{"compound": "In₂O₃ in the amorphous state", "system": "In atom (bonded to 5 O; to 6 O without the defect; 3.41 Å from the defect) at interstitial H (charge -1; as a hydroxyl; nearest metals In at 2.7 Å, In at 2.9 Å, In at 2.9 Å, In at 3.0 Å and In at 3.2 Å)", "method": "HSE06 on r²SCAN geometries", "remark": "such values missed their lab check, which had only other elements; a learned potential made the glass; the structure isn't a minimum in HSE06; it may ionize in a larger cell; metals trap two of the electrons, and in HSE06 such forms are almost never as stable as charge +1; includes a lasting rearrangement of the glass", "C_Q (e²qQ/h) of ¹¹⁵In [MHz]": 235}
{"compound": "the gas-phase reaction HCOOH → H2O + CO", "method": "transition-state theory on r²SCAN-D4//PBE0-D3(BJ) with Lindemann falloff", "remark": "the same calculation in ωB97M-V missed its lab check on main-group rates", "log10 k (s⁻¹) at 300 °C in 100 Pa N₂": -12.2}
{"compound": "W(110) at a terrace loading of 3.5 Br/nm²", "system": "etch step *WBr3 + *Br → WBr4(g) (the W is an adatom, and takes Br from the terrace), cell area 1.13 nm²", "method": "r²SCAN+rVV10", "remark": "the saddle covers only part of the step; the saddle may be that of another motion", "interatomic W-Br distance in the activated complex (bond made by the reaction) [Å]": 3.95, "W-Br interatomic distance at the saddle point, shorter of two bonds the reaction breaks [Å]": 2.66, "W-Br interatomic distance at the saddle point, longer of two bonds the reaction breaks [Å]": 3.80, "lower bound on the imaginary frequency of the transition state [cm^-1]": 32}
{"compound": "Si–Sn bond oxidation in SiH₃-SnH₃ (SiGeSn cluster model) by aqueous H₂O₂", "system": "explicit solvation by 3 extra waters, 1 molar etchant, oxidation in more than one elementary step", "method": "ωB97M-V/SMD//B3LYP-D4", "remark": "this method missed its lab check", "gas-phase ΔEel part of the activation Gibbs energy at 25 °C [kJ mol⁻¹]": 115.2, "continuum solvation contribution to the Gibbs energy of activation at 25 °C [kJ mol⁻¹]": -34.5, "zero-point energy contribution to the Gibbs free energy of activation at 25 °C [kJ mol⁻¹]": -5.5, "thermal enthalpy contribution to the Gibbs free energy of activation at 25 °C [kJ mol⁻¹]": -0.7, "entropic contribution (−TΔS‡) to the Gibbs free energy of activation at 25 °C [kJ mol⁻¹]": 45.7}
{"compound": "CH₂CHCCH* on Co/Si-terminated CoSi₂(110)", "method": "detailed balance with unit sticking on RPBE//rev-vdW-DF2", "remark": "the same calculation in rev-vdW-DF2 missed its lab check on binding energies", "lg(k_des/s⁻¹) at T = 200 °C": 1.5, "lg(k_des/s⁻¹) at T = 300 °C": 4.6, "lg(k_des/s⁻¹) at T = 400 °C": 6.7}
{"compound": "atomic O adsorbed on bare zinc-blende ZnS(110)", "system": "adsorbate surface density 0.82 × 10¹⁸ m⁻²", "method": "r²SCAN+rVV10", "remark": "a bond of the surface opens", "Bader net charge on the adsorbed molecule or its fragments [e]": -1.19, "adsorbate-induced shift of the vacuum level [eV]": 0.20, "magnitude of the net Hirshfeld spin moment on the adsorbate [Bohr magnetons]": 0.00}
{"compound": "gas-phase dissociative electron attachment e⁻ + Zr(MeCp)(OMe) → Zr(OMe) + MeCp⁻", "method": "B2GP-PLYP-D3(BJ)//ωB97X-D3(BJ)", "remark": "not checked against measurements; spin-contaminated", "0 K thermochemical limit for the reaction [eV]": 2.94}
{"compound": "PdGa5", "space_group": "I4/mcm", "system": "r2SCAN structure", "method": "DFT-r2SCAN", "ρλ along the a axis at constant λ [×10⁻¹⁶ Ω m²]": 29.5, "c-axis ρ₀λ figure of merit in the constant-mean-free-path approximation [×10⁻¹⁶ Ω m²]": 10.9, "resistivity scaling figure of merit ρλ (constant-λ approximation, from orientation-averaged σ) [×10⁻¹⁶ Ω m²]": 18.8}
{"compound": "clean Ru(0001)", "system": "Si atom (bonded to 3 Ru of the surface) of the adsorbed product of the step SiH2* → SiH* + H* (earlier: SiH4 dissociates at its bond to H, then the fragment gives H to the face), adsorbed at a surface density of 0.99 × 10¹⁴ per cm²", "method": "r²SCAN ΔSCF on r²SCAN+rVV10 geometries", "remark": "its lab check passed, but had no case like this; one H had left the Si atom beforehand, which the equation doesn't show; the product may have lower forms", "silicon 2p3/2 electron binding energy below the Fermi level after calibration against a single experimental peak [eV]": 98.41}
{"compound": "a-SiO₂ (4.1 OH/nm²)", "system": "reaction O-H* + Hf(OtBu)4 → O-Hf(OtBu)3* + tBuOH (Hf(OtBu)4 = tetrakis(tert-butoxo)hafnium) at a full inhibitor layer of trimethoxy(propyl)silane (bound by Si(nPr)(OMe)3 + H* → SiC5H13O2* + CH4O; 2.8 per nm²), less one molecule per cell,, in-plane cell area 1.45 nm², pressure of the gas 10 Pa", "method": "transition-state theory on r²SCAN+rVV10", "remark": "not checked against measurements; crowded by its periodic images; one patch of a glass that a learned potential made; the slab has a lower form; with estimated vibrations", "Arrhenius activation energy at 250 °C, relative to the adsorbed state [eV]": 1.46, "log₁₀ of the Arrhenius prefactor for the surface reaction starting from the adsorbed state, in s⁻¹, at 250 °C": 8.1, "log k (base 10, k in s⁻¹) for the surface reaction from the adsorbed state at 250 °C": -6.0}
{"compound": "a-HfO₂ (6.7 OH/nm²)", "system": "O atom (in Cl4MoO; bonded to Mo) of reacted MoOCl4 (split into Cl3MoO (on O) and Cl (on Hf)), adsorbed at a surface density of 0.84 × 10¹⁴ per cm²", "method": "PBEsol ΔSCF on r²SCAN+rVV10 geometries", "remark": "its lab check passed, but had no case like this; one small patch, and a learned potential made the glass; other products may be lower; less sure, as electrons probably drifted into a level that the hole pulls down", "O 1s BE (vs. E_vac of the adsorbate-free surface, one-point calibration to experiment) [eV]": 536.12, "O 1s binding energy shift relative to the substrate peak [eV]": 1.61}
{"compound": "gas-phase DEA pathway from SiCl₂(NH₃) to Cl plus a SiCl(NH₃)⁻ ion consisting of weakly bound subunits", "method": "B2GP-PLYP-D3(BJ)//ωB97X-D3(BJ)", "remark": "not checked against measurements", "0 K thermochemical limit for the reaction [eV]": 3.86}